Simulation summary

At the HSE06 level, the (100) surface of intermetallic CaMgBi [I4/mmm] (4.5 Å slab) (remark: doubtful: this k-mesh is coarse for a metal) shows a CBM depth below vacuum of 3.16 eV. At the r2SCAN level, Cd4MgSeTe4 [Cm] shows an a-axis lattice constant of 15.13 Å, a lattice parameter b of 4.571 Å and a unit-cell edge length c of 11.17 Å.